First-principles data

crystal & case & functional & remark & ⁷¹Ga QCC (C_Q) [MHz] \\
\hline
glassy InGaZnO₄ & Ga atom (bonded to 5 O; to 4 O without the defect; 2.64 Å from the defect) at interstitial H (charge -1; as a hydroxyl; nearest metals In at 2.4 Å, Zn at 2.5 Å, Ga at 2.6 Å, Zn at 2.9 Å and In at 3.0 Å) & HSE06 on r2SCAN geometries & such values missed their lab check; a learned potential made the glass; the structure isn't a minimum in HSE06; it may ionize in a larger cell; metals trap two of the electrons, and in HSE06 such forms are almost never as stable as charge +1 & -16.8 \\